At the r2SCAN+rVV10 with HSE06 band edges level, Pnma Ni2Si (101)/Pnma SrHfO3 (001) (remark: this method failed a lab check: a barrier's change between two metals on one substrate) shows an electron Schottky barrier of 1.99 eV and a hole Schottky barrier of 3.76 eV.
According to r2SCAN+rVV10 with HSE06 band edges, Fm-3m Ca (110)/C2/m Al2O3 (100) (remark: this method failed a lab check: a barrier's change between two metals on one substrate) has an electron Schottky barrier of 1.04 eV and a hole Schottky barrier of 5.60 eV.
According to r2SCAN+rVV10 with HSE06 band edges, Pm-3m TmIn3(100) on Fm-3m SrSe(100) (remark: this method failed a lab check: a barrier's change between two metals on one substrate; 4f levels left out) has an electron Schottky barrier of 0.334 eV and a hole Schottky barrier of 2.61 eV.
According to r2SCAN+rVV10 with HSE06 band edges, I41/amd YSi2 (101)/P-3m1 BaMg2P2 (0001), lattice match 3 (remark: this method failed a lab check: a barrier's change between two metals on one substrate) has an electron Schottky barrier of 0.351 eV and a hole Schottky barrier of 1.41 eV.
According to r2SCAN+rVV10 with HSE06 band edges, Pm-3m HoMg (110)/R-3m BaGeF6 (11-20) (remark: this method failed a lab check: a barrier's change between two metals on one substrate; 4f levels left out) has an electron Schottky barrier of 1.13 eV and a hole Schottky barrier of 7.43 eV.
According to r2SCAN+rVV10 with HSE06 band edges, Pm-3m VIr3 (110)/Pa-3 ZnSe2 (110) (remark: this method failed a lab check: a barrier's change between two metals on one substrate) has an electron Schottky barrier of 1.47 eV and a hole Schottky barrier of 0.180 eV.
According to r2SCAN+rVV10 with HSE06 band edges, P63/mmc Ta2AlC (0001)/P63/mmc GaSe (0001) (remark: this method failed a lab check: a barrier's change between two metals on one substrate) has an electron Schottky barrier of 1.39 eV and a hole Schottky barrier of 0.407 eV.
According to r2SCAN with HSE06 band edges, the interface between Cd and Si (111) (remark: this method failed a lab check: a barrier's change between two contacts on one III–V crystal; this method failed a lab check: a barrier's change between two nitrides or other such compounds on Si or Ge) has an electron Schottky barrier of 0.826 eV and a hole Schottky barrier of 0.293 eV. As measured, Cd on Si has a Schottky barrier for electrons of 0.78 eV (n-type Si, electrochemically deposited polycrystalline metal, I-V).
At the r2SCAN+rVV10 with HSE06 band edges level, Os(0001) on La2SiO5(100) (X1 oxyorthosilicate structure) shows an electron Schottky barrier of 3.13 eV.
According to r2SCAN+rVV10 with HSE06 band edges, Fm-3m Rh (111)/Cmc21 BaMgF4 (010) (remark: this method failed a lab check: a barrier's change between two metals on one substrate) has an electron Schottky barrier of 3.52 eV and a hole Schottky barrier of 5.94 eV.
At the r2SCAN+rVV10 with HSE06 band edges level, Fm-3m TiN(100) on Fm-3m NaI(100), fit 2 (remark: this method failed a lab check: a barrier's change between two metals on one substrate) shows an electron Schottky barrier of 1.02 eV and a hole Schottky barrier of 3.45 eV.
At the r2SCAN with HSE06 band edges level, the interface between Ti and GaSb (110) (remark: this method failed a lab check: a barrier's change between two contacts on one III–V crystal; this method failed a lab check: a barrier's change between two nitrides or other such compounds on Si or Ge) shows an electron Schottky barrier of 0.246 eV and a hole Schottky barrier of 0.291 eV.
At the r2SCAN+rVV10 with HSE06 band edges level, Pm-3m TmIn3(111) on P63/mmc BN(0001) (remark: this method failed a lab check: a barrier's change between two metals on one substrate; 4f levels left out) shows an electron Schottky barrier of 2.43 eV and a hole Schottky barrier of 3.08 eV.
According to r2SCAN+rVV10 with HSE06 band edges, P21/m Nb2Se3 (10-1)/Fm-3m CaF2 (111) (remark: this method failed a lab check: a barrier's change between two metals on one substrate) has an electron Schottky barrier of 3.87 eV and a hole Schottky barrier of 5.62 eV.
At the r2SCAN+rVV10 with HSE06 band edges level, P63/mmc Lu(10-10) on P-4m2 Ga2AsP(100) [zincblende (110)] (remark: this method failed a lab check: a barrier's change between two metals on one substrate) shows an electron Schottky barrier of 0.998 eV and a hole Schottky barrier of 0.762 eV.
According to r2SCAN+rVV10 with HSE06 band edges, P63/mmc Tc (10-10)/Fm-3m CsH (100) (remark: this method failed a lab check: a barrier's change between two metals on one substrate) has an electron Schottky barrier of 0.266 eV and a hole Schottky barrier of 2.96 eV.
According to r2SCAN+rVV10 with HSE06 band edges, P-3m1 PtTe2 (0001)/Pbam Pb3O4 (110) (remark: this method failed a lab check: a barrier's change between two metals on one substrate) has an electron Schottky barrier of 0.434 eV and a hole Schottky barrier of 1.31 eV.
According to r2SCAN+rVV10 with HSE06 band edges, Fm-3m Pd(111) on Ama2 Sr2SnS4(010) (remark: this method failed a lab check: a barrier's change between two metals on one substrate) has an electron Schottky barrier of 1.28 eV and a hole Schottky barrier of 2.31 eV.
At the r2SCAN+rVV10 with HSE06 band edges level, Fm-3m YH2 (111)/R-3c Ga2O3 (0001) (remark: this method failed a lab check: a barrier's change between two metals on one substrate) shows an electron Schottky barrier of -0.00413 eV and a hole Schottky barrier of 4.64 eV.
According to r2SCAN+rVV10 with HSE06 band edges, Pnma Co2Si (001)/Pmc21 ScAlN2 (100) [wurtzite (11-20)] (remark: this method failed a lab check: a barrier's change between two metals on one substrate) has an electron Schottky barrier of 1.74 eV and a hole Schottky barrier of 2.47 eV.
According to r2SCAN+rVV10 with HSE06 band edges, Pbam Ti9Se2 (010)/P4/nmm BaHCl (001) (remark: this method failed a lab check: a barrier's change between two metals on one substrate) has an electron Schottky barrier of 1.35 eV and a hole Schottky barrier of 3.08 eV.
At the r2SCAN+rVV10 with HSE06 band edges level, P-6m2 NbN (10-10)/Pnna GeAsSe (001), lattice match 2 (remark: this method failed a lab check: a barrier's change between two metals on one substrate) shows an electron Schottky barrier of 1.70 eV and a hole Schottky barrier of 0.573 eV.
At the r2SCAN+rVV10 with HSE06 band edges level, monolayer MoSSe (S side down) on Ni(111) (remark: this method failed a lab check: a barrier's change between two contacts, against spectra) shows an electron Schottky barrier of 0.685 eV and a hole Schottky barrier of 1.26 eV.
According to r2SCAN+rVV10 with HSE06 band edges, Fm-3m Au(100) on Cmc21 Al4CO4(010), fit 3 (remark: this method failed a lab check: a barrier's change between two metals on one substrate) has an electron Schottky barrier of 2.65 eV and a hole Schottky barrier of 2.56 eV.